Crystal & Symmetry & Functional & Shear elastic modulus [GPa] & Tensile modulus [GPa] \\
\hline
Mg₂Cd₂Te₃Se & Cm & r2SCAN+rVV10 & 14 & 38 \\
K₂SrAu₄ & R3̄m & r2SCAN+rVV10 & 5 & 14 \\
CaZn₅ & P6/mmm & r2SCAN meta-GGA & 48 & 118 \\
Ca₂Pd₂Bi & Fdd2 & r2SCAN meta-GGA & 19 & 52 \\